Simulation summary

a single Cu adatom on monolayer MoSe2 | HSE06//r2SCAN+rVV10 (remark: the same calculation in r2SCAN+rVV10 missed its lab check on barriers) | ΔE_hop, easy direction: 0.223 eV
Si(100)-(2×1):Cl with one Cl on each dimer atom, etch step Cl2(g) → Cl (near the surface, with no covalent bond to it) + Cl (on a further Si), with none of the surface's bonds parted (the first reaction of Cl2 near the Si-Ge back bond of (*Ge)SiCl3; once the site has reacted with 2 Cl2; Ge in place of two of the site's Si neighbours), 1.18 nm^2 surface supercell | r2SCAN+rVV10 (remark: this method missed its lab check on barriers; a higher saddle may lie on the way; another bond may react more easily; includes the strain of a crowded layer; the product is barely a minimum) | reverse reaction barrier: 0.01 eV